Formula; Space group; Functional; Bulk modulus B0 [GPa]
Zn4BeSeTe4; Imm2; MACE-MPA-0 (machine-learned potential); 49
Hf4Nb3; I4/mmm; DFT (PBEsol); 127